At the r²SCAN+rVV10//rev-vdW-DF2 level, Rh(CH2CHCH2)3 on H/Rh(111) at an H precoverage of 5.1 atoms/nm² (1.57 nm² surface supercell) (remark: the same calculation in rev-vdW-DF2 missed its lab check on clean surfaces; it may split as it lands; the slab's lower magnetic state isn't used) shows a ΔE_ads relative to the clean surface (positive = weaker adsorption) of -0.01 eV.
According to RPBE//rev-vdW-DF2, NO on Ru(0001) in the presence of preadsorbed EtCp (1.9 ligands/nm²) (1.59 nm² surface supercell) (remark: the same calculation in rev-vdW-DF2 missed its lab check on clean surfaces; the clean surface's cell may differ in width) has a ΔE_ads relative to the clean surface (positive = weaker adsorption) of -0.22 eV.
At the RPBE//rev-vdW-DF2 level, BH3 on F/Ir(111) at an F precoverage of 13.6 atoms/nm² (1.03 nm² surface supercell) (remark: the same calculation in rev-vdW-DF2 missed its lab check on clean surfaces; it binds differently on the clean surface) shows a ΔE_ads relative to the clean surface (positive = weaker adsorption) of 2.27 eV.
According to r²SCAN+rVV10//rev-vdW-DF2, Ni(iPr-amd)2 adsorbed on Al/Ni-terminated NiAl(110) precovered with 7.3 CH3 per nm² (1.64 nm² cell, iPr-amd: N,N'-diisopropylacetamidinate) (remark: the same calculation in rev-vdW-DF2 missed its lab check on clean surfaces; it binds differently on the clean surface) has a ΔE_ads relative to the clean surface (positive = weaker adsorption) of 1.00 eV.
According to rev-vdW-DF2, Mo(CH2CHCH2)Cp(CO)2 adsorbed on Mo(110) precovered with 4.6 NH per nm² (1.75 nm² surface supercell) (remark: this method missed its lab check on clean surfaces; it may split as it lands) has a ΔE_ads relative to the clean surface (positive = weaker adsorption) of 0.40 eV.
At the RPBE//rev-vdW-DF2 level, a SiH3SiH2 surface species on the mixed Ni–Si termination of NiSi(111) with cyclopentadienyl (Cp) preadsorbed at an areal density of 1.9 nm⁻² (1.54 nm² surface supercell) (remark: the same calculation in rev-vdW-DF2 missed its lab check on clean surfaces; the clean surface's cell may differ in width) shows a ΔE_ads relative to the clean surface (positive = weaker adsorption) of 0.00 eV.
At the rev-vdW-DF2 level, Cu(acac)2 adsorbed on Al-terminated θ-CuAl2(001) precovered with 1.6 CH3CH(CH2)CH3 per nm² (1.83 nm² cell, acac: acetylacetonate) (remark: this method missed its lab check on clean surfaces; a bond is so stretched that an adsorbate may be little more than its pieces; the layer rearranges into a lower form than its reference; a pose with a barely broken bond is lower; an adsorbed state may be short-lived; it may split as it lands; it binds differently on the clean surface) shows a ΔE_ads relative to the clean surface (positive = weaker adsorption) of 0.00 eV.
According to optB88-vdW//rev-vdW-DF2, TiCl4 on the Si-terminated TiSi2(111) slab (Strukturbericht C54, initial Cl adatom density 10.3 per nm²) (1.36 nm² surface supercell) (remark: the same calculation in rev-vdW-DF2 missed its lab check on clean surfaces; the surface itself rearranges; the layer rearranges into a lower form than its reference; it may split as it lands; may include a further rebuilding of the surface; it binds differently on the clean surface) has a ΔE_ads relative to the clean surface (positive = weaker adsorption) of 0.17 eV.